We ran transition-state theory on rev-vdW-DF2//r2SCAN+rVV10 on the reaction [C8H11O2Si]* + Ru(tmm)(CO)3 → [C8H11O2Si]Ru(tmm)(CO)2* + CO (Ru(tmm)(CO)3 = tricarbonyl(trimethylenemethane)ruthenium) at a full inhibitor layer of trimethoxy(phenyl)silane (bound by SiPh(OMe)3 + H* → SiC8H11O2* + CH4O; 2.1 per nm²) on amorphous SiO2 with 4.1×10¹⁴ OH/cm² (at a gas pressure of 10 Pa, in a 1.45 nm² simulation cell) (remark: not checked against measurements; an unconfirmed saddle; one patch of a glass that a learned potential made; the slab has a lower form; with estimated vibrations) and found that its log10 of the net turnover frequency in s⁻¹ at 150 °C, neglecting competing reactions is -17.0, its log10 of the net turnover frequency in s⁻¹ at 250 °C, neglecting competing reactions is -14.1 and its log10 of the net turnover frequency in s⁻¹ at 350 °C, neglecting competing reactions is -12.1.